With r2SCAN+rVV10, we obtain for the reaction B(CH3)3(g) → B(CH3)2* + CH3* (dissociative adsorption) at two bonded surface atoms (bare Ge and bare Ge) on H-terminated Ge(110) except at the reaction site (surface cell area 1.36 nm²) a TS distance between the B and Ge atoms that become bonded of 2.38 Å, a TS distance between the C and Ge atoms that become bonded of 2.16 Å, a transition-state interatomic distance of the B–C bond broken in the reaction of 1.98 Å and a lower bound on ν‡ (imaginary mode, absolute value) of 293 cm-1.